Simulation summary

Calculations on RuIn$_{3}$ (P4$_{2}$/mnm) with r2SCAN yield a rigidity modulus of 54 GPa and a Young's modulus E of 135 GPa.

With r2SCAN+rVV10, we obtain for Rb2Al2Sb2O7 (P-3m1) a rigidity modulus of 28 GPa and a Young's modulus E of 71 GPa.

Calculations on CuAg (P4/mmm) with r2SCAN yield a rigidity modulus of 38 GPa and a Young's modulus E of 103 GPa.

With r2SCAN, we obtain for UEr4C4 (I4/m) a rigidity modulus of 73 GPa and a Young's modulus E of 180 GPa.

With r2SCAN, we obtain for Pd$_{6}$Ag$_{3}$Ge (P2$_{1}$/m) a rigidity modulus of 38 GPa and a Young's modulus E of 104 GPa.

With r2SCAN, we obtain for DyGa$_{3}$ (R-3m) a rigidity modulus of 50 GPa and a Young's modulus E of 123 GPa.

With r2SCAN+rVV10, we obtain for SrPd$_{2}$Bi$_{2}$ (P2$_{1}$/m) a rigidity modulus of 17 GPa and a Young's modulus E of 47 GPa.

With r2SCAN+rVV10, we obtain for monoclinic arsenic(III) telluride a rigidity modulus of 18 GPa and a Young's modulus E of 45 GPa.

With r2SCAN, we obtain for Hf$_{2}$Ta$_{2}$C$_{3}$ (R-3m) a rigidity modulus of 183 GPa and a Young's modulus E of 443 GPa.

With r2SCAN, we obtain for CoNi$_{2}$B (Pnma) a rigidity modulus of 89 GPa and a Young's modulus E of 237 GPa.

With r2SCAN, we obtain for anti-Ruddlesden–Popper Ca$_{4}$As$_{2}$O (nonmagnetic calculation) a rigidity modulus of 45.9 GPa and a Young's modulus E of 111 GPa.

With r2SCAN, we obtain for CdZnAlSbTe$_{2}$ (Cm) a rigidity modulus of 22 GPa and a Young's modulus E of 58 GPa.